* clean β-Si3N4(0001) surface, N atom (in C10H29N5Ta; bonded to 2 C and Ta, and to Si of the surface; N-C 1.50 to 1.51 Å, N-Ta 2.25 Å, N-surface Si 1.84 Å) of reacted Ta(NMe2)5 (split into C8H23N4Ta (on N and Si), H (on N) and C2H6N (on Si)), θ = 0.67 nm⁻²: PBEsol ΔSCF on r²SCAN+rVV10 geometries (remark: its lab check passed, but had no case like this; the surface is metastable, as it has a lower form; other products may be lower) N 1s BE (vs. E_vac of the adsorbate-free surface, one-point calibration to experiment) 405.26 eV, EB(N 1s) − EB(substrate N 1s) 2.45 eV